Calculated properties

Q: What does r2SCAN give for BaAsTeO6 (space group P312, no. 149)?
A: The enthalpy of formation is -1.64 eV/atom.